Computed values

Cs$_{2}$SrCaH$_{6}$ [Fm$\bar{3}$m] was studied in r2SCAN, where its formation energy equals -0.5 eV per atom.
BiAlPAs [P$\bar{4}$m2] was studied in r2SCAN, where its formation energy equals -0.1 eV per atom.